First-principles data

Q: What does r2SCAN+rVV10 give for a neutral cadmium-site vacancy (VCd) in ordered Cd0.8Zn0.2S in R3m, No. 160?
A: The vacancy-induced Δμ_tot is 0.00 μ_B.

Task: estimate the DFT (r2SCAN) result for a neutral strontium-site vacancy (VSr) in Sr2Ag5Sn3 in Ibam, No. 72.
Answer: vacancy-induced Δμ_tot 0.00 μ_B

Q: What does r2SCAN+rVV10 give for a neutral selenium-site vacancy (VSe) in Tb5SiSe5 in C2/m, No. 12 (remark: 4f moments left out)?
A: The vacancy-induced Δμ_tot is 0.00 μ_B.

Q: What does DFT (r2SCAN) give for a neutral aluminum-site vacancy (VAl) in MgPt2Al in Fm-3m, No. 225?
A: The vacancy-induced Δμ_tot is 0.00 μ_B.

Task: estimate the r2SCAN+rVV10 result for a neutral silver-site vacancy (VAg) in Ag4SnTe5 in I4/m, No. 87.
Answer: vacancy-induced Δμ_tot 0.00 μ_B

Q: What does DFT (r2SCAN) give for a neutral Nb vacancy in SrCaLaNbO6 in Pc?
A: The vacancy-induced Δμ_tot is 1 μ_B.

Task: estimate the DFT (r2SCAN) result for a neutral N vacancy in YHf2N3 in P-3m1.
Answer: vacancy-induced Δμ_tot 0.00 μ_B

Q: What does DFT (r2SCAN) give for a neutral O vacancy in Ti2NbO6 in P-31m?
A: The vacancy-induced Δμ_tot is 2.24 μ_B.

Task: estimate the DFT (r2SCAN) result for a neutral gallium-site vacancy (VGa) in ZrAuGa2 in P4/mmm, No. 123.
Answer: vacancy-induced Δμ_tot 0.00 μ_B

Q: What does r2SCAN+rVV10 give for a neutral Te vacancy in Ag2GeTeS2 in Imm2?
A: The vacancy-induced Δμ_tot is 0.00 μ_B.

Task: estimate the DFT (r2SCAN) result for a neutral indium-site vacancy (VIn) in Sc4Pd3In in Im-3m, No. 229.
Answer: vacancy-induced Δμ_tot 0.00 μ_B

Q: What does DFT (r2SCAN) give for a neutral O vacancy in Sr2GaIrO6 in C2/m?
A: The vacancy-induced Δμ_tot is -2 μ_B.

Task: estimate the DFT (r2SCAN) result for a neutral sulfur-site vacancy (VS) in HgZnSiS4 in I-4, No. 82.
Answer: vacancy-induced Δμ_tot 0.00 μ_B

Q: What does r2SCAN+rVV10 give for a neutral lanthanum-site vacancy (VLa) in LaAuBi2 in P4/nmm, No. 129?
A: The vacancy-induced Δμ_tot is 0.00 μ_B.

Q: What does DFT (r2SCAN) give for a neutral nitrogen-site vacancy (VN) in Ba4TiN4 in P-1, No. 2?
A: The vacancy-induced Δμ_tot is 0.00 μ_B.

Task: estimate the DFT (r2SCAN) result for a neutral oxygen-site vacancy (VO) in pseudowollastonite-type SrSiO3.
Answer: vacancy-induced Δμ_tot 0.00 μ_B